DFT results

Si(001) 2×1 surface, H-terminated away from the reaction site, with one Sn atom in the nearest top-layer site of the same kind not bonded to the reaction site, reaction Cl* + H* → HCl(g) (recombinative desorption) at the two atoms of one dimer (Si-Cl and Si-H), slab model with a 2.36 nm² lateral cell | r2SCAN+rVV10 | zero-point vibrational energy (ZPVE) correction to the reaction energy for forming the separated products -0.08 eV
the reaction Ru(EtCp)2* → Ru(cyclo[C(CHCH3)CHCHCHCH])(EtCp)* + H* on Al-terminated RuAl(100) | harmonic transition-state theory on rev-vdW-DF2 (remark: this method missed its lab check on barriers) | log₁₀ of the forward rate constant k_f (s⁻¹) at 200 °C 1.5 | log₁₀ of the forward rate constant k_f (s⁻¹) at 300 °C 3.5 | log₁₀ of the forward rate constant k_f (s⁻¹) at 400 °C 4.8 | common logarithm of the reaction probability per molecule striking the surface from the gas at 300 °C -7.9
β-silicon nitride (space group P63/m, no. 176), germanium–vacancy complex (Ge_Si–V_N), at the N site with 3 Si neighbors (average distance 1.73 Å), spin moment 0 μB in the +1 charge state and 1 μB in the 0 charge state, with the +1 charge state in a metastable structure | HISS (remark: such barriers missed their lab check, and real ones can be far lower) | Marcus electron-capture barrier, q = +1 0.97 eV | classical hole trapping barrier from configuration-coordinate potential energy curves, defect charge 0 before capture 1.70 eV | Marcus barrier for hole capture in charge state 0 0.73 eV
PZT 50/50 (space group R3m, no. 160), zinc on the lead site, 3a site, CN = 9 (O), d_avg = 2.77 Å | r2SCAN with HSE06 band edges + a polaron self-interaction correction (remark: may be too deep; the host's gap is unsure; the carriers probably lie mostly on the host's atoms) | (+1/0) defect level above the top of the valence band 0.50 eV | donor ionization energy (+1/0) 3.38 eV